Calculated properties

OH-terminated α-Al2O3(0001) with a bridging-OH coverage of 15.3 per nm², reaction O-H* + VCl4 → O-VCl3* + HCl (first ligand exchange), periodic surface cell, 1.37 nm² | r2SCAN+rVV10 (remark: other bonds change too) | interatomic distance of the newly created V-O bond in the reaction product: 1.76 angstrom
α-cristobalite SiO2(101) surface with a single-silanol density of 4.9 nm⁻², reaction O-VO(OiPr)2* + H2O + H2O → O-VO(OH)(OiPr)* + iPrOH + H2O (co-reactant's ligand exchange; following O-H* + VO(OiPr)3 → O-VO(OiPr)2* + iPrOH; the grafted V is bonded to one O of the surface), periodic surface cell, 1.63 nm² | r2SCAN+rVV10 | interatomic distance of the newly created V-O bond in the reaction product: 1.78 angstrom